- trigonal Nb4CN3 (P-3m1): DFT (LDA) theoretical band gap 0.00 eV
- tetragonal ordered In0.25Ga0.75As (P-4m2): PBEsol0 theoretical band gap 1.49 eV; vs experiment: In0.25Ga0.75As (alloy, F-43m): band gap 1.18 eV (film, strained on GaAs, optical measurement)
- monoclinic ordered WGe0.5Si1.5 (P2/m), +1.12% shear strain between [001] and [010]: DFT (r2SCAN) theoretical band gap 0.00 eV
- tetragonal BAlSb2 (P-4m2): r²SCAN+D3(BJ) (remark: doubtful: the gap is so narrow that the bands may be crossed or inverted) theoretical band gap 0.10 eV
- hexagonal HfRu3AlN3 (P-6m2): optB88-vdW theoretical band gap 0.00 eV
- Li2TaNbO6 (R3), R3 order with 23% unlike pairs: DFT-PBE theoretical band gap 2.04 eV
- wurtzite beryllium telluride, -0.75% uniaxial strain along [11-20]: DFT-PBE theoretical band gap 2.12 eV; vs experiment: unstrained BeTe (zinc blende, F-43m): band gap 2.8 eV (300 K, indirect, optical reflection)
- ordered WSe0.5Te1.5, 2D sheet, +0.75% biaxial strain in its plane: DFT-PBEsol (remark: doubtful: the gap is so narrow that the bands may be crossed or inverted) theoretical band gap 0.07 eV